With rev-vdW-DF2, we obtain for an ordered monolayer of the thiol C4H10S (R-SH → RS* + ½ H2, R = butyl) on uncoated TiN(100) substrate (areal density 4.48 nm⁻², 2-molecule supercell) (remark: this kind of calculation missed its lab check; such changes were mostly too negative) a WF shift vs. uncoated substrate of 0.86 eV.
With r2SCAN+rVV10 on rev-vdW-DF2 geometries, we obtain for an ordered monolayer of the amine C12H27N (R-NH2 → RNH2*, R = dodecyl) on uncoated Cu2O(111) substrate (areal density 3.23 nm⁻², 1-molecule supercell) (remark: this kind of calculation missed its lab check; such changes were mostly too negative; a non-stoichiometric surface may be more stable; includes a rearrangement of the surface) a work function shift relative to the uncoated surface, from the vacuum potential step in the absence of band bending of -2.49 eV.
Calculations on an ordered monolayer of the silanetriol C12H25F3O3Si (O-H* + R-Si(OH)3 → O-Si(OH)2R* + H2O, R = 12,12,12-trifluorododecyl) on OH-terminated α-cristobalite SiO2(101) (single silanols, 4.9 nm⁻²) (areal density 2.45 nm⁻², 1-molecule supercell) with optB88-vdW on rev-vdW-DF2 geometries (remark: this kind of calculation missed its lab check; such changes were mostly too negative; the silanes aren't cross-linked) yield a work function shift relative to the uncoated surface, from the vacuum potential step in the absence of band bending of 0.36 eV.
Calculations on an ordered monolayer of the amine C8H19N (R-NH2 → RNH2*, R = octyl) on pristine Cu(111) (areal density 4.55 nm⁻², 1-molecule supercell) with r2SCAN+rVV10 on rev-vdW-DF2 geometries (remark: this kind of calculation missed its lab check; such changes were mostly too negative) yield a WF shift vs. uncoated substrate of -2.90 eV.
Calculations on an ordered monolayer of the phosphonic acid C6H6F9O3P (R-PO(OH)2 → RPO3H* + ½ H2, R = 1H,1H,2H,2H-perfluorohexyl) on pristine Mo(110) (areal density 2.38 nm⁻², 1-molecule supercell) with BEEF-vdW on rev-vdW-DF2 geometries (remark: this kind of calculation missed its lab check; such changes were mostly too negative) yield a WF shift vs. uncoated substrate of 0.10 eV.
Calculations on an ordered monolayer of the phosphonic acid C11H26NO3P (R-PO(OH)2 → RPO3H* + H*, R = 11-aminoundecyl, H* on a surface anion) on bare monoclinic HfO2(-111) (4.58 molecules per nm², 2 per cell) with rev-vdW-DF2 (remark: this kind of calculation missed its lab check; such changes were mostly too negative; a proton has passed between the heads, so the equation gives their average form) yield a work function shift relative to the uncoated surface, from the vacuum potential step in the absence of band bending of -1.85 eV.
With r2SCAN+rVV10 on rev-vdW-DF2 geometries, we obtain for an ordered monolayer of the carboxylic acid C7H6O2 (R-COOH → RCOO* + H*, R = phenyl, H* on a surface anion) on bare (101)-oriented anatase TiO2 substrate (areal density 3.45 nm⁻², 2-molecule supercell) (remark: this kind of calculation missed its lab check; such changes were mostly too negative) a work function shift relative to the uncoated surface, from the vacuum potential step in the absence of band bending of -1.52 eV.
Calculations on an ordered monolayer of the carboxylic acid C12H24O2 (R-COOH → RCOO* + ½ H2, R = undecyl) on bare Co(0001) (3.81 molecules per nm², 1 per cell) with r2SCAN+rVV10 on rev-vdW-DF2 geometries (remark: this kind of calculation missed its lab check; such changes were mostly too negative) yield a WF shift vs. uncoated substrate of -1.38 eV.
Calculations on an ordered monolayer of the alkyne C14H26 (R-C≡CH → RCC* + ½ H2, R = dodecyl) on bare Ru(0001) (5.29 molecules per nm², 1 per cell) with rev-vdW-DF2 (remark: this kind of calculation missed its lab check; such changes were mostly too negative) yield a WF shift vs. uncoated substrate of -1.54 eV.
Calculations on an ordered monolayer of the thiol C4H10S (R-SH → RS* + H*, R = butyl, H* on a surface anion) on bare rutile SnO2(110) (areal density 4.66 nm⁻², 2-molecule supercell) with rev-vdW-DF2 (remark: this kind of calculation missed its lab check; sensitive to the slab's thickness; such changes were mostly too negative; the slab's gap closes, so charge may pass between its sides) yield a work function shift relative to the uncoated surface, from the vacuum potential step in the absence of band bending of -2.52 eV.
Calculations on an ordered monolayer of the thiol C2H6S (R-SH → RS* + H*, R = ethyl, H* on a surface anion) on alpha-phase Al2O3 with a clean exposed (0001) plane (areal density 2.56 nm⁻², 1-molecule supercell) with r2SCAN+rVV10 on rev-vdW-DF2 geometries (remark: this kind of calculation missed its lab check; such changes were mostly too negative) yield a work function shift relative to the uncoated surface, from the vacuum potential step in the absence of band bending of 1.39 eV.
With BEEF-vdW on rev-vdW-DF2 geometries, we obtain for an ordered monolayer of the carboxylic acid C7H6O2 (R-COOH → RCOO* + H*, R = phenyl, H* on a surface anion) on bare m-WO3(001) surface (areal density 1.84 nm⁻², 1-molecule supercell) (remark: this kind of calculation missed its lab check; such changes were mostly too negative; protons moved, so the layer isn't quite the equation's product) a work function shift relative to the uncoated surface, from the vacuum potential step in the absence of band bending of -1.75 eV.
Calculations on an ordered monolayer of the carboxylic acid C3H6O2 (R-COOH → RCOO* + ½ H2, R = ethyl) on pristine W(110) (areal density 4.04 nm⁻², 2-molecule supercell) with r2SCAN+rVV10 on rev-vdW-DF2 geometries (remark: this kind of calculation missed its lab check; such changes were mostly too negative) yield a WF shift vs. uncoated substrate of -2.04 eV.
Calculations on an ordered monolayer of the carboxylic acid C7H6O2 (R-COOH → RCOO* + H*, R = phenyl, H* on a surface anion) on bare m-ZrO2(-111) surface (areal density 2.25 nm⁻², 1-molecule supercell) with BEEF-vdW on rev-vdW-DF2 geometries (remark: this kind of calculation missed its lab check; such changes were mostly too negative) yield a work function shift relative to the uncoated surface, from the vacuum potential step in the absence of band bending of -0.85 eV.
With r2SCAN+rVV10 on rev-vdW-DF2 geometries, we obtain for an ordered monolayer of the phosphonic acid C10H6F17O3P (R-PO(OH)2 → RPO3H* + ½ H2, R = 1H,1H,2H,2H-perfluorodecyl) on pristine Ag(111) (areal density 2.32 nm⁻², 1-molecule supercell) (remark: this kind of calculation missed its lab check; such changes were mostly too negative) a WF shift vs. uncoated substrate of 0.82 eV.
Calculations on an ordered monolayer of the alkene C14H28 (Si-H* + R-CH=CH2 → Si-CH2CH2R*, R = dodecyl) on H-passivated Si(111) surface with one H per top-layer Si (areal density 3.13 nm⁻², 2-molecule supercell) with r2SCAN+rVV10 on rev-vdW-DF2 geometries (remark: this kind of calculation missed its lab check; such changes were mostly too negative) yield a work function shift relative to the uncoated surface, from the vacuum potential step in the absence of band bending of -0.67 eV.